{"formula": "TiO2 in the rutile structure with Ti partially replaced by Sc and Sb (1 and 1, respectively, in 8 formula units)", "case": "lowest-energy configuration found, zero stress, space group C2/m, axes of the ideal rutile cell with a ≤ b", "xc": "PBEsol on r²SCAN+rVV10 geometries", "remark": "not checked against measurements", "mean Born effective charge of Sc along a [e]": 4.18, "mean Born effective charge of Sc along b [e]": 4.18, "mean Born effective charge of Sc along c [e]": 5.39, "mean Born effective charge of O along a [e]": -2.84, "mean Born effective charge of O along b [e]": -2.84, "mean Born effective charge of O along c [e]": -3.25}
{"formula": "TiO2 in the rutile structure with Ti partially replaced by Sc and V (1 and 1, respectively, in 8 formula units)", "case": "stress-free P1 cell, most stable atomic arrangement found, axes from the ideal rutile unit cell (a ≤ b)", "xc": "PBEsol on r²SCAN+rVV10 geometries", "remark": "not checked against measurements", "mean Born effective charge of Sc along a [e]": 4.02, "mean Born effective charge of Sc along b [e]": 4.28, "mean Born effective charge of Sc along c [e]": 5.52, "mean Born effective charge of O along a [e]": -2.75, "mean Born effective charge of O along b [e]": -2.73, "mean Born effective charge of O along c [e]": -3.43}
{"formula": "TiO2:Sc,F (rutile, 2 Sc_Ti + 2 F_O in 8 f.u.)", "case": "stress-free P1 cell, most stable atomic arrangement found, axes from the ideal rutile unit cell (a ≤ b)", "xc": "PBEsol on r²SCAN+rVV10 geometries", "remark": "not checked against measurements", "mean Born effective charge of Sc along a [e]": 4.09, "mean Born effective charge of Sc along b [e]": 4.10, "mean Born effective charge of Sc along c [e]": 4.98, "mean Born effective charge of Ti along a [e]": 5.60, "mean Born effective charge of Ti along b [e]": 5.56, "mean Born effective charge of Ti along c [e]": 6.55}
{"formula": "TiO2:Sc,F (rutile, 1 Sc_Ti + 1 F_O in 8 f.u.)", "case": "stress-free Imm2 phase, lowest-energy configuration sampled, parent rutile axes ordered a ≤ b", "xc": "PBEsol on r²SCAN+rVV10 geometries", "remark": "not checked against measurements", "mean Born effective charge of Sc along a [e]": 3.98, "mean Born effective charge of Sc along b [e]": 3.98, "mean Born effective charge of Sc along c [e]": 5.30, "mean Born effective charge of Ti along a [e]": 5.98, "mean Born effective charge of Ti along b [e]": 5.98, "mean Born effective charge of Ti along c [e]": 7.04}